Calculated properties

Formula; Space group; System; Method; Remark; Result; experiment
YIrGe; Pnma; -; rev-vdW-DF2; -; electronic DOS in a window of about ±0.4 eV centered on the Fermi energy 0.428 states/eV per atom; -
Y3PtIn3Sn2; P-62m; -; DFT (PBEsol); -; frequency of the lowest Γ-point optical mode (negative values denote imaginary frequencies) 71.10 cm^-1; -
La4PdNi; P4/mcc; point defect V_La^{0}, 24-atom cell; DFT (PBEsol); -; electronic DOS in a window of about ±0.4 eV centered on the Fermi energy 1.175 states/eV per atom; -
Ra2AsI; R-3m; (11-20) surface, 9.8 Å film; r2SCAN meta-GGA; -; valence band maximum below the vacuum level 3.00 eV; -
C3N2H4I; C2/m; -; DFT-LDA; -; average volume per atom 11.5 A^3/atom; -
Th2Ge; -; (101)-oriented film, about 12 Å thick; HSE06 hybrid DFT; -; electronic DOS in a window of about ±0.2 eV centered on the Fermi energy 0.710 states/eV per atom; -
Na2CdTiO4; I-4; -; HSE06 hybrid DFT; -; theoretical energy gap 4.34 eV; -
BiNiF6; R-3; point defect Cd_Ni, 1 in 4; r²SCAN+rVV10; doubtful: the cells may differ in a second way, such as a distortion that only some of them made, so their differences needn't come from the stated change; ΔE_sub -0.17 eV; -
LuMn2Ge2; I4/mmm; (100) facet, 7.7 Å film; HSE06 hybrid DFT; -; magnetic moment 1.37 μB/atom; -
TiMn2S6; C2/m; two-dimensional structure, 1 layer; rVV10; -; cleavage energy 0.39 J/m2; -
Zr4NiCu; P4/mcc; (101) surface, 6.0 Å film; r2SCAN meta-GGA; -; E_vac − E_F 3.53 eV; -
ordered SrGa1.5Al0.5; P-6m2; -; DFT (PBEsol); -; electronic DOS in a window of about ±0.4 eV centered on the Fermi energy 0.478 states/eV per atom; -
TeAsI; P21/m; two-dimensional structure, 1 layer; evGW0@r²SCAN; -; theoretical lowest direct bandgap 2.265 eV; -
Sc3Pt3CuGe2; P-62m; (10-10) facet, 11.4 Å film; HSE06 hybrid DFT; -; E_vac − E_F 3.99 eV; -
Sc5PtAu4; P4/mmm; -; SG4; doubtful: it includes the strain energy of another functional's geometry; ΔE_f -0.86 eV/atom; -
Ti3Al2; R-3m; vanadium at the Ti position (next to 6 Al and 8 Ti), 1 in 21; DFT (PBEsol); -; ΔE_sub 0.58 eV; -
L12 Pt3In; Pm-3m; Y substituting for In, 25% Y; HSE06 hybrid DFT; -; electronic DOS in a window of about ±0.4 eV centered on the Fermi energy 0.532 states/eV per atom; -
TiVO4; Pmc21; -; HSE06 hybrid DFT; -; "a 3.681 Å; cell parameter along the b axis 8.928 Å; c-axis length 5.806 Å"; -
Sr3Zn3Ga; P-1; -; DFT (PBEsol); -; average volume per atom 26.8 A^3/atom; -
Sn2O3; -; point defect Bi_Sn (6-fold site) in a sheet, 1 in 12; WC; -; "total spin moment per cell 1.002 μB; maximum local spin moment 0.119 μB"; -
V3Ag2SbS6; P31m; point defect Cl_S (3-fold site), 1 in 18; r2SCAN meta-GGA; -; electronic DOS in a window of about ±0.4 eV centered on the Fermi energy 0.520 states/eV per atom; -
Pd3AsSe; C2/m; (001) facet, 12.8 Å film; DFT-LDA; doubtful: it includes the strain energy of another functional's geometry; surface energy γ 0.67 J/m2; -
CdSnS2; P63mc; (11-20) facet, 10.2 Å film; mBEEF; doubtful: it includes the strain energy of another functional's geometry; surface energy γ 0.13 J/m2; -
Ca2SnS4; Pbam; point defect H_i^{0}, 28-atom cell; DFT (PBEsol); -; "theoretical largest eigenvalue gap in the neighborhood of the Fermi level 0.590 eV; theoretical E_gap (HOMO-LUMO) 0.000 eV"; undoped Ca2SnS4 (orthorhombic): band gap 2.32 eV